## Sc2Br4ICl in Cm
rVV10 results
incompressibility: 17 GPa

## Ti2AuC in R3m
GGA-PBEsol results
incompressibility: 172 GPa